DFT results

Crystal, Symmetry, Case, Method, Remark, Result
TiBr2I, Ama2, -, PBEsol+DMFT, -, largest screened d-shell local moment in the paramagnetic phase 0.667 μB; largest instantaneous d-electron local moment 1.498 μB
intermetallic FeZn2 (001), Cmcm, 12.6 Å film, PBEsol+DMFT, -, largest screened d-shell local moment in the paramagnetic phase 2.006 μB; largest instantaneous d-electron local moment 2.408 μB
indium iron cobalt nitride (In2FeCo9N3), P-3m1, -, PBEsol+DMFT, -, largest screened d-shell local moment in the paramagnetic phase 2.933 μB; largest instantaneous d-electron local moment 3.046 μB
MnB2, P6/mmm, -, PBEsol+DMFT, -, largest screened d-shell local moment in the paramagnetic phase 1.582 μB; largest instantaneous d-electron local moment 2.343 μB
K2NiPbN6O12, Fm-3, "neutral N vacancy, 44-atom cell", PBEsol+DMFT, -, largest screened d-shell local moment in the paramagnetic phase 1.645 μB; largest instantaneous d-electron local moment 1.766 μB
intermetallic GdNiZn, P31m, "Al substitutional on Ni (9-fold site), 1 in 9", PBEsol+DMFT, -, largest screened d-shell local moment in the paramagnetic phase 0.041 μB; largest instantaneous d-electron local moment 0.987 μB
half-Heusler TiPtGe, F-43m, "Lu substituting for Pt, 6.25% Lu", PBEsol+DMFT, -, largest screened d-shell local moment in the paramagnetic phase 0.670 μB; largest instantaneous d-electron local moment 1.650 μB
Mn4AlC2As, P-6m2, "(11-20) surface, 4.4 Å film", PBEsol+DMFT, -, largest screened d-shell local moment in the paramagnetic phase 2.224 μB; largest instantaneous d-electron local moment 2.781 μB
lead manganese chloride (PbMn2Cl6), P-31m, "(10-11) facet, 12.4 Å film", PBEsol+DMFT, -, largest screened d-shell local moment in the paramagnetic phase 4.872 μB; largest instantaneous d-electron local moment 4.885 μB
intermetallic MgZrRh (001), Pnma, 4.1 Å film, PBEsol+DMFT, -, largest screened d-shell local moment in the paramagnetic phase 0.043 μB; largest instantaneous d-electron local moment 1.179 μB; mass enhancement m*/m 1.018
intermetallic Mn2PtAg, F222, -, PBEsol+DMFT, -, largest screened d-shell local moment in the paramagnetic phase 3.909 μB; largest instantaneous d-electron local moment 3.999 μB
scheelite-type CaMoO4, -, "Si substitutional on O, 1 in 16", PBEsol+DMFT, -, largest screened d-shell local moment in the paramagnetic phase 0.846 μB; largest instantaneous d-electron local moment 1.696 μB
intermetallic TiAuZnGa, Pmmm, "Ag substitutional on Zn, 1 in 8", PBEsol+DMFT, -, largest screened d-shell local moment in the paramagnetic phase 0.288 μB; largest instantaneous d-electron local moment 1.706 μB
Sr2CuP2O8 (001), C2/m, 18.8 Å film, PBEsol+DMFT, not the ground state, largest screened d-shell local moment in the paramagnetic phase 0.857 μB; largest instantaneous d-electron local moment 0.937 μB
nickel gallium aluminum oxide (NiGaAlO4), Imma, "neutral O vacancy (next to 1 Al, 1 Ga and 2 Ni), 28-atom cell", PBEsol+DMFT, not the ground state, largest screened d-shell local moment in the paramagnetic phase 1.863 μB; largest instantaneous d-electron local moment 1.899 μB
rubidium lithium chromium iodide (Rb2LiCrI6), -, "(10-10) film, about 14 Å thick (on the ordered crystal's own axes), with Br for the outermost I", PBEsol+DMFT, -, largest screened d-shell local moment in the paramagnetic phase 3.302 μB; largest instantaneous d-electron local moment 3.486 μB